First-principles data

When triclinic Ca2Zr7O16 (space group P-1) is calculated with r²SCAN, the energy of formation is -3.62 eV per atom. We ran r²SCAN on SnAs2 (space group Pnnm) and found that its energy of formation is 0.01 eV per atom. When gamma-sulphur is calculated with HSE06+D3, the energy of formation is 0.00 eV per atom. Experiment gives S (monoclinic β, P21/c) a formation enthalpy of 0.3 kJ/mol (relative to rhombic sulfur). When tetragonal Li2Cu4TaVS8 (space group P-42m) is calculated with HSE06, the energy of formation is -0.92 eV per atom. When Zn2AsN3 (space group Cmc21) is calculated with r²SCAN, the energy of formation is -0.10 eV per atom. When orthorhombic WSb2O6 (space group Cmce) (nonmagnetic calculation) is calculated with r²SCAN, the energy of formation is -1.79 eV per atom. When trigonal NaBa2C6S2 (space group P-3m1) is calculated with PBEsol, the energy of formation is -0.73 eV per atom. When orthorhombic Rb2Tl2HgMn5Te8 (space group P21212) is calculated with r²SCAN+rVV10, the energy of formation is -0.65 eV per atom. When orthorhombic TbCuO3 (space group Pnma) is calculated with r²SCAN+U, the energy of formation is -2.31 eV per atom. We ran r²SCAN on tetragonal Zr2TiAu4 (space group I4mm) and found that its energy of formation is -0.57 eV per atom. When ZnSn4Te5 (space group P3m1) is calculated with r²SCAN+rVV10, the energy of formation is -0.31 eV per atom. We ran r²SCAN on hexagonal ZnAl5 (space group P63/mmc) and found that its energy of formation is 0.01 eV per atom. We ran r²SCAN+rVV10 on monoclinic KTe2 (space group C2/c) and found that its energy of formation is -0.68 eV per atom. When trigonal Sr3LaAgMn2O9 (space group P321) is calculated with r²SCAN+U, the energy of formation is -2.59 eV per atom. When monoclinic RbInS2 (space group C2/c) is calculated with r²SCAN+rVV10, the energy of formation is -1.18 eV per atom. We ran r²SCAN on rhombohedral LiPd2Al4 (space group R3m) and found that its energy of formation is -0.51 eV per atom.